Calculated properties

We ran DFT (r2SCAN) on Sb on the Te site (Sb_Te) (site 2 of 4) in β-MoTe2 (12.5% Sb) and found that its density of states within about 0.4 eV of the Fermi level is 0.329 states/eV per atom.

We ran PBE+D3(BJ) on NbWSe4 in P-3m1 and found that its density of states within about 0.4 eV of the Fermi level is 0.384 states/eV per atom.

We ran DFT-PBEsol on rhombohedral TiWCP in R3m and found that its density of states within about 0.4 eV of the Fermi level is 0.492 states/eV per atom.

We ran RPBE on Ru on the Mo site (Ru_Mo) (6-fold site) in trigonal HfMoCN in P3 (1 in 9) and found that its density of states within about 0.4 eV of the Fermi level is 0.292 states/eV per atom.